Simulation summary

intermetallic CuAuBi3 (space group P2_1/m, #11); r2SCAN+rVV10; crystal density 11.86 g/cm³; decomposition energy (negative if stable) 140 meV/atom; cohesive energy of the solid 3.00 eV atom⁻¹; density of states at the Fermi level 0.43 per eV per atom
Ra2InSb2F (space group P-4m2, #115); r2SCAN+rVV10; net spin moment 0.00 μB/atom
intermetallic LiMn2Pt5 (space group Cmmm, #65); DFT-r2SCAN; bulk modulus B 180 GPa
intermetallic Mg2PdAg (space group Fm-3m, #225); DFT-r2SCAN; crystal density 6.50 g/cm³; decomposition energy (negative if stable) 7 meV/atom; cohesive energy of the solid 3.06 eV atom⁻¹; density of states at the Fermi level 0.32 per eV per atom
L21 Co2NbAl; DFT-r2SCAN; volume 13.1 A^3/atom
BiNi2O2(PO4) (space group Cmcm, #63); r2SCAN+U; volume 12.0 A^3/atom
intermetallic Ti2Ir3Ga (space group C2/m, #12), (3 1 0)-oriented surface; RPBE; ΔE_ads(CO) at the RPBE level -1.45 eV
Ba3GeO (space group Pnma), interstitial H; r2SCAN+rVV10, against HSE06's band edges; min(ET − EV, EC − ET) for the deepest defect level 0.15 eV; donor ionization energy ΔED from the conduction band edge 0.15 eV; acceptor energy level EA measured from the top of the valence band 0.43 eV; formation energy of H_i⁺ at the VBM 0.33 eV